Calculated properties

Formula & Symmetry & System & Functional & Remark & Conduction band minimum below the vacuum level [eV] \\
\hline
VSe$_{2}$ & Cmce & atomically thin sheet, number of layers: 4 & HSE06+D3(BJ) & doubtful & 5.4 \\
Sr2NbN3 & C2/c & (001) surface, 6.2 Å film & TASK & - & 0.5 \\
KTlSe$_{2}$ & I4/mcm & (101) slab, film thickness 13.2 Å & r²SCAN & - & 3.6 \\
CrSeI & Pmmn & atomically thin sheet, number of layers: 3 & HSEsol & - & 5.2 \\
CdSnZnO$_{3}$ & P2$_{1}$/m & (010) slab, film thickness 6.6 Å & TM & - & 4.0 \\
Cd2Hg3S2Te3 & R3m & (11-20) surface, 8.8 Å film & SCAN+rVV10 & - & 4.3 \\
CuAsO$_{2}$ & P-1 & atomically thin sheet, number of layers: 2 & MS1 & - & 2.9 \\
KLiPdCl$_{6}$ & P312 & (11-20) slab, film thickness 9.4 Å & r²SCAN & - & 7.0 \\
MgAg$_{2}$GeSe$_{4}$ & I-4 & (100) slab, film thickness 11.9 Å & PBEsol & - & 5.0 \\
Pb$_{3}$Sn$_{2}$S$_{5}$ & C2/m & (010) slab, film thickness 8.2 Å & HSE06 & - & 3.2 \\
Be$_{2}$H$_{3}$BO$_{5}$ & P1 & atomically thin sheet, 1L & HSE12s & doubtful & 0.7 \\
Ga$_{2}$Te$_{5}$ & I4/m & (101) slab, film thickness 5.1 Å & r²SCAN & - & 4.4 \\